Calculations on the recoil ejection of H from the surface of β-Si3N4(0001) with 6.0 NH2 and 6.0 NH per nm² (kick along the outward normal to the H atom, which has 1 H-N bond to the surface and is outermost, 1.50 nm² cell at 0 K, one trajectory after a recoil of 5.363 eV) with r2SCAN molecular dynamics yield a F_restoring on H at t = 1.82 fs of 5.35 eV/Å, a F_restoring on H at t = 4.51 fs of 2.40 eV/Å, a F_restoring on H at t = 8.9 fs of 0.54 eV/Å, a F_restoring on H at t = 15.69 fs of 0.11 eV/Å and a F_restoring on H at t = 23.26 fs of 0.03 eV/Å.
With r²SCAN, we obtain for an O atom (bonded to 3 In; 3.71 Å from the defect) at an O vacancy holding one H (charge -1; as H on metal; the missing O was bonded to 1 In and 2 Ga; nearest metals Zn at 1.7 Å, In at 1.8 Å, In at 2.3 Å, In at 2.4 Å and Ga at 3.5 Å) in amorphous In-Ga-Zn-O (In:Ga:Zn = 4:1:1) (remark: such values missed their lab check; a learned potential made the glass; metals trap two of the electrons, and in HSE06 such forms are almost never as stable as charge +1) a ¹⁷O QCC (C_Q) of 5.42 MHz and a η (EFG) of 0.52.
With r2SCAN+SOC + Boltzmann transport with a constant mean free path, we obtain for BaPt2 in Fd-3m (structure optimized with r2SCAN) (remark: not checked against measurements) a transverse orbital magnetoresistance ratio averaged over three axes for field times mean free path of 100 T nm of 1.1 %, a transverse orbital magnetoresistance ratio averaged over three axes for field times mean free path of 1000 T nm of 77 %, an ordinary (orbital) longitudinal magnetoresistance averaged over three axes at a field–mean-free-path product of 100 T nm of 0.44 % and an ordinary (orbital) longitudinal magnetoresistance averaged over three axes at a field–mean-free-path product of 1000 T nm of 19 %.
With r2SCAN+rVV10//rev-vdW-DF2, we obtain for the reaction SiF3I(a) → SiF2I(a) + F(a) on δ-Ni2Si(100), Ni termination, b < a < c axis convention (remark: the same calculation in rev-vdW-DF2 missed its lab check; DFT didn't follow the whole path) an activation energy from the adsorbed reactant of 0.81 eV and an Ea,app (from the gas-phase reactant) of -0.16 eV.
With scalar-relativistic r2SCAN, we obtain for an isolated neutral Mo–Xe atom pair (lowest state found, V(r)/(Z_1Z_2e²/4πε_0r)) (remark: not checked against measurements) a screening function φ(0.8 Å) of 0.0159, a screening function φ(0.9 Å) of 0.0115, a screening function φ(1 Å) of 0.00849, a screening function φ(1.1 Å) of 0.00630, a screening function φ(1.2 Å) of 0.00466 and a screening function φ(1.3 Å) of 0.00349.
Calculations on an O atom (neighbours Ga at 1.83 Å (which has 3 O), Zn at 1.94 Å (4 O), Ga at 1.99 Å (5 O); 5.79 Å from the defect) at an O vacancy holding one H (charge 0; as H on metal; the missing O was bonded to 2 Ga and 1 Zn; nearest metals Zn at 1.9 Å, Ga at 1.9 Å, Ga at 2.3 Å, Zn at 3.3 Å and Ga at 3.3 Å) in amorphous Ga-Zn oxide (Ga:Zn = 1:1) with r²SCAN (remark: a learned potential made the glass; this form is never the stable one in HSE06) yield a s-like net spin within the atom's PAW radius of 0.004 electrons and a p-orbital spin population in the atom's PAW sphere of 0.088 electrons.
Calculations on the reaction of the OH⁻ anion with SiH(GeH3)(SiH3)–GeH3 (model compound for SiGe) that cleaves the Si–Ge linkage in water (direct reaction in 1 M etchant without forming an adduct, 3 extra explicit solvent waters) with PBE0-D3(BJ)/SMD//B3LYP-D4 (remark: this method missed its lab check; the change with temperature is unreliable; ωB97M-V's barriers for Ge and SiGe are far above those from measured etch rates) yield a log10 of the per-bond transition state theory rate in s⁻¹ at 80 °C in 1 M etchant of 0.7.
With optB88-vdW//rev-vdW-DF2, we obtain for the reaction Si3H8* → SiH3SiH2SiH2* + H* on Ni/Si-terminated NiSi(010) (axes b < a < c) (remark: the same calculation in rev-vdW-DF2 missed its lab check; an adsorbate has partly split; the barrier may be too low, as DFT didn't follow the whole path) an activation energy from the adsorbed reactant of 0.29 eV.
Calculations on a Ga atom (bonded to 4 O at 1.79 to 1.89 Å) in InGaZnO4 in the amorphous phase (defect-free quenched configuration #1) with r²SCAN (remark: such values missed their lab check; a learned potential made the glass) yield a gallium-71 quadrupolar coupling C_Q of 16.4 MHz and a η (EFG) of 0.63.
Calculations on methoxo(methyl)bis(methylcyclopentadienyl)hafnium adsorbed on a full inhibitor layer of butanethiol (bound by BuSH + OH* → C4H9S* + H2O; 3.3 per nm²) on amorphous HfO2 surface bearing 6.7 OH groups per nm² (1.19 nm² supercell, gas pressure 10 Pa) with transition-state theory on optB88-vdW//r2SCAN+rVV10 (remark: not checked against measurements; one patch of a glass that a learned potential made; with estimated vibrations) yield a log10 θeq of the intact molecule at 250 °C, neglecting reactions of -3.0.
With r2SCAN+rVV10, we obtain for a C atom (in CH3; bonded to 3 H, and to 2 Ru and Al of the surface) of reacted SiMe3(OMe) (split into C3H9OSi (on Al and Ru) and CH3 (on Al and Ru)) on RuAl(110) (clean surface) (adsorbate coverage of 1.00 per nm²) (remark: other products may be lower) a shortest C-H bond distance of 1.10 Å, a max. C-H bond distance of 1.13 Å, a shortest C–Ru bond length to the surface of 2.27 Å, a longest C–Ru bond length to the surface of 2.29 Å, a d(C–Al_surf) of 2.28 Å and a Δz above the uppermost heavy atom of the adsorbate-free surface of 1.7 Å.
Calculations on the gas-phase reaction Ti(NMe2)4 + H2O → Ti(NMe2)3(OH) + HNMe2 with CCSD(T)//PBE0-D3(BJ) (remark: not checked against measurements) yield an enthalpy change of the reaction at 298 K of -43.9 kJ/mol.